Task: estimate the r²SCAN on HSE06 geometries result for Hf-site Sn paired with a native O interstitial in baddeleyite-type hafnium oxide (charge -1, spin 1/2, about C1 symmetry, nucleus: Hf with 8 O at 2.06 to 2.32 Å, 2.1 Å from the atom with the most spin) (remark: this charge is never the stable one; the isotropic part lacks core polarization).
Answer: isotropic hyperfine coupling constant of ¹⁷⁷Hf -25.2 MHz and ¹⁷⁷Hf anisotropic hyperfine parameter b (A∥ = a + 2b) -0.59 MHz